Simulation summary

SrZrTe6, sheet, +2.4% biaxial strain in its plane | PBE | electronic density of states near the Fermi level (within about 0.2 eV) 0.476 states/eV per atom | strain energy 14.35 meV atom⁻¹ | mean in-plane 2D stress (positive = tensile) 3.572 N/m